{"compound": "TaPd8Al2", "space_group": "C2/m", "method": "DFT (r2SCAN)", "energy of formation [eV/atom]": -0.60}